First-principles data

* Cu2InGaS4 in I-42m: SG4 arithmetic mean of the Voigt and Reuss shear moduli 29.53 GPa, E_Hill 79.14 GPa, elastic constant C11 107.2 GPa, elastic constant C12 73.37 GPa
* Al3Cu2Pt3 in P4mm, tetragonal, neutral Al-on-Cu antisite defect (next to 8 Al and 4 Pt), 32 atoms per supercell, pure elements as reference: MACE-MPA-0 (machine-learned potential) formation energy -0.32 eV
* C3HfN3Ti5 in P4mm, tetragonal, neutral C monovacancy (site 3 of 3), simulation box of 48 atoms: r2SCAN+SOC D(E) averaged from about 0.4 eV below to about 0.4 eV above EF 0.324 states/eV per atom
* B2C2FeMn3 in Pm, monoclinic: LDA D(E) averaged from about 0.4 eV below to about 0.4 eV above EF 0.916 states/eV per atom, spin polarisation near the Fermi level -5.31 %, largest local magnetic moment (spin contribution) 1.880 Bohr magnetons
* Ag3Zn4Al2 in C2/m, neutral Ag vacancy (next to 2 Ag, 3 Al and 7 Zn), 36-atom cell: PBEsol D(E) averaged from about 0.4 eV below to about 0.4 eV above EF 0.317 states/eV per atom
* BiSbZr6 in Pm-3, cubic, Ag substituting for Bi, 1 out of 4: r²SCAN a-axis lattice constant 5.635 Å, average distance from the impurity site to the 12 nearest atoms 3.125 Å, volume change per atom -0.827 %
* Ir6RhTi in Fm-3m, cubic, Co substituting for Rh, 1 out of 4: r²SCAN (remark: doubtful) cell spin magnetic moment 1.848 Bohr magnetons
* NaPSe3 in C2/m: PBEsol theoretical bandgap energy 1.12 eV
* ordered Sr0.5Ca0.5Ni2F6 in C2/m, monoclinic: HSE06 largest local magnetic moment (spin contribution) 1.788 Bohr magnetons, median optical transition energy 17.48 eV
* ordered Ga0.5Al0.5P0.25Sb0.5As0.25 in Pmm2, orthorhombic: r²SCAN ρ_calc 4.471 g/cm^3, average nearest-neighbour interatomic distance 2.485 Å, a-axis lattice constant 4.146 Å, unit-cell edge length b 8.292 Å, cell length c 5.864 Å, average distance d_avg from As to the 4 nearest atoms 2.502 Å
* Cu3Ir in P6_3/mmc, hexagonal: PBEsol D(E) averaged from about 0.4 eV below to about 0.4 eV above EF 0.910 states/eV per atom
* Mo8V in I4/mmm, tetragonal: PBEsol (remark: without LO-TO splitting) ω_max(Γ) 284 cm-1